Computed values

single-layer SnS-type SnGeSe2 with upper Ge/Se and lower Sn/Se atoms, PE phase, fully optimized cell; PBEsol (remark: not checked against measurements); energy relative to the polar form: 35.96 meV per 4-atom cell
one monolayer of Pb2SSe in the SnS structure type, oriented with Pb,S above and Pb,Se below, PE phase, fully optimized cell; r2SCAN+rVV10 (remark: not checked against measurements); energy relative to the polar form: 2.35 meV per 4-atom cell
2D PbS (monolayer, SnS prototype), paraelectric phase, on the ferroelectric lattice; r2SCAN (remark: not checked against measurements; it has no polar well); energy relative to the polar form: 0.00 meV per 4-atom cell
one monolayer of Ge2SSe in the SnS structure type, oriented with Ge,S above and Ge,Se below, PE phase, fully optimized cell; LDA (remark: not checked against measurements); energy relative to the polar form: 38.88 meV per 4-atom cell
single-layer SnS-type SnSiTe2 with upper Si/Te and lower Sn/Te atoms, with the off-centring along the diagonal, lattice relaxed independently; r2SCAN+rVV10 (remark: not checked against measurements); energy relative to the polar form: 39.55 meV per 4-atom cell
2D SnSe (monolayer, SnS prototype), at -2% strain along the zigzag axis with the other axis held, in a form that is relaxed from a start with the two planes slid opposite ways, and the metals close together between the chalcogens, on the polar form's lattice; PBEsol (remark: not checked against measurements; it has no polar well); energy relative to the polar form: 288.66 meV per 4-atom cell
SnS-type SiGeSeTe monolayer with an upper Si–Te sublayer and a lower Ge–Se sublayer, paraelectric phase, on the ferroelectric lattice; r2SCAN (remark: not checked against measurements; the gap closes away from the polar form, so it's sensitive to the k-mesh); energy relative to the polar form: 339.96 meV per 4-atom cell
SnS-type PbSnSeTe monolayer with an upper Sn–Te sublayer and a lower Pb–Se sublayer, PE phase, fully optimized cell; r2SCAN+rVV10 (remark: not checked against measurements); energy relative to the polar form: 1.52 meV per 4-atom cell
single-layer SnS-type PbGeTe2 with upper Ge/Te and lower Pb/Te atoms, in a form that is relaxed from a start with the two planes slid opposite ways, and the metals close together between the chalcogens, on the polar form's lattice; r2SCAN+rVV10 (remark: not checked against measurements); energy relative to the polar form: 159.23 meV per 4-atom cell
an SnS-type monolayer of SnSiSeTe (Si and Te above, Sn and Se below), in a form that is relaxed from a start with the two planes slid opposite ways, and the metals close together between the chalcogens, on the polar form's lattice; LDA (remark: not checked against measurements; the gap closes, so it's sensitive to the k-mesh); energy relative to the polar form: -6.79 meV per 4-atom cell